YAuS2 (P63/mmc) by DFT-HSE06 => theoretical least direct gap 3.00 eV
rhombohedral AuOF (R-3) by DFT-HSE06 => theoretical least direct gap 3.29 eV
tetragonal NiTm2BaO5 (P4/mbm) by DFT-HSE06 (remark: 4f levels left out) => theoretical least direct gap 4.44 eV
cubic KCl3 (Pa-3) by r²SCAN+rVV10 => theoretical least direct gap 2.99 eV
K2BeO2 (P21/c) by r²SCAN+rVV10 => theoretical least direct gap 3.91 eV
tetragonal Bi2Mg2Ba2O (I4/mmm) by DFT-HSE06 => theoretical least direct gap 0.49 eV
hexagonal Nb6Li5KO12 (P-6m2) by DFT-r2SCAN => theoretical least direct gap 1.81 eV
orthorhombic KVO3·H2O (Pnma) by DFT-r2SCAN => theoretical least direct gap 3.52 eV
rhombohedral HfP2S6 (R3) by DFT-HSE06 => theoretical least direct gap 2.87 eV
tetragonal Cu2Ag2O3 (I41/amd) by DFT-HSE06 => theoretical least direct gap 2.30 eV [measured: Cu2Ag2O3 (I41/amd): optical gap 2.2 eV (direct, RF sputtered film)]
trigonal WSiO5 (P321) by DFT-HSE06 => theoretical least direct gap 3.69 eV
tetragonal AuCl (I41/amd) by DFT-HSE06 => theoretical least direct gap 2.14 eV
tetragonal BiSrNa (P4/nmm) by DFT-HSE06 => theoretical least direct gap 0.64 eV
orthorhombic ZrCaCsF7 (Cmcm) by DFT-HSE06 => theoretical least direct gap 8.41 eV
monoclinic Be4P6N12S (Cm) by DFT-HSE06 => theoretical least direct gap 4.66 eV